1. MoSi₂ (molybdenum disilicide) [#139], isolated 1.19 nm thick (101) slab, 12-atomic-layer slab, Si-terminated on both sides, unrelaxed spacing of 0.99 Å to the subsurface Mo layer: DFT (r2SCAN) (remark: this method missed its lab check on elements' work functions) work function 5.07 eV
2. TaN (tantalum mononitride) [#187], isolated 1.01 nm thick (0001) slab, 7-atomic-layer slab with two Ta-terminated surfaces: RPBE on rescaled r2SCAN geometries (remark: this method missed its lab check on elements' work functions) work function 4.93 eV
3. PtAl [P213], free-standing 0.34 nm thick (110) film, 6 atomic layers, both faces Al-terminated and cut 0.65 Å above the next Al/Pt layer: PBEsol on rescaled r2SCAN geometries (remark: this method missed its lab check on elements' work functions) work function 4.51 eV
4. atomic O adlayer on Co/Si-terminated CoSi₂(110), supercell area of 1.21 nm²: rev-vdW-DF2 (remark: the surface itself rearranges) work function Φ at 9.9 nm⁻² 5.84 eV, mean Bader charge per adsorbate at 9.9 per nm² -1.57 e